Calculated properties

| Compound | Space group | Method | Result |
|---|---|---|---|
| GaO8V3Zn2 | R-3 | r2SCAN+U | volume 10.6 Å³/atom |
| NaNi(SO4)F·2H2O | P21/m | r2SCAN+U | distance to the convex hull 0.0 meV per atom; volumetric mass density 2.90 g/cm3 |
| C2NTi6 | P4_2/mnm | r²SCAN | superconducting T_c for a Coulomb pseudopotential of 0.10 0.87 K; superconducting T_c for a Coulomb pseudopotential of 0.16 0.00 K |
| C6H8BKN4 | Cmc2_1 | r2SCAN and r2SCAN+rVV10 | max. EO coefficient r_ij 1.96 pm/V; maximum electro-optic figure of merit n³r 7.65 pm/V; highest n³r normalized by the relative permittivity in the field direction 2.35 pm/V |